{"compound": "Ti3MoSi4", "space_group": "Pm", "method": "RPBE", "remark": "doubtful: it includes the strain energy of another functional's geometry", "heat of formation [eV per atom]": -0.6}
{"compound": "NaAgH2F4", "space_group": "C2/m", "method": "DFT-LDA", "remark": "doubtful: it includes the strain energy of another functional's geometry", "heat of formation [eV per atom]": -1.9}
{"compound": "Fe2BaPAs", "space_group": "No. 107", "method": "revPBE", "remark": "doubtful: it includes the strain energy of another functional's geometry", "heat of formation [eV per atom]": -0.6}
{"compound": "Ti2TaNbSi8", "space_group": "Pm", "method": "r2SCAN meta-GGA", "heat of formation [eV per atom]": -0.4}
{"compound": "Pt3NiSi4", "space_group": "Cmc21", "method": "DFT (PBEsol)", "heat of formation [eV per atom]": -0.7}
{"compound": "HgCd2Se3", "space_group": "No. 156", "method": "DFT (PBE)", "heat of formation [eV per atom]": -0.5}
{"compound": "Sn2TiS4Se2", "space_group": "No. 8", "method": "r2SCAN+rVV10", "remark": "doubtful: it includes the strain energy of another functional's geometry", "heat of formation [eV per atom]": -0.8}
{"compound": "ScAlN2", "space_group": "P4/mmm", "method": "PET-OMAD-S (machine-learned potential)", "heat of formation [eV per atom]": -1.6}